Computed values

HSEsol gives a (10-11) slab of Cr2Pd2C [R-3m, rhombohedral] (slab thickness = 7.2 Å) a magnetic moment per atom of 1.22 Bohr magnetons per atom.
r²SCAN predicts that IrPt3Ni3 [R-3, rhombohedral] has a magnetic moment per atom of 0.61 Bohr magnetons per atom.
GGA-PBEsol predicts that a (110) slab of Cs2Rh2NiS4 [Fmmm, orthorhombic] (slab thickness = 5.1 Å) has a magnetic moment per atom of 0.13 Bohr magnetons per atom.
rVV10 gives a two-dimensional (2D) nanosheet of Zr2VTe6 [C2/m, monoclinic] (2-layer-thick film) a magnetic moment per atom of 0.18 Bohr magnetons per atom.